With r²SCAN+rVV10, we obtain for Tl₄PbCl₆ [R-3c, No. 167] a volume of 30.5 A^3/atom.